Calculated properties

Compound  Method  Result
Fm-3m Mg2Ge(111) on Pm-3m ScF3(110)  r2SCAN+rVV10 with HSE06 band edges  valence band offset (Mg₂Ge relative to ScF₃) 6.73 eV; conduction band offset (Mg₂Ge relative to ScF₃) -1.65 eV
monolayer PtSSe stacked on monolayer PtTeSe  r2SCAN+rVV10 with HSE06 band edges  conduction band offset (PtSSe relative to PtTeSe) 0.546 eV
tetragonal BaTiO₃(110)/tetragonal AlGaAs₂(100) [zincblende (110)] junction  r2SCAN+rVV10 with HSE06 band edges  valence band offset (BaTiO₃ relative to AlGaAs₂) -3.21 eV; conduction band offset (BaTiO₃ relative to AlGaAs₂) -1.68 eV
NbC on top of β-Ga₂O₃(100)  r2SCAN meta-GGA  interfacial energy σ 1.30 J/m^2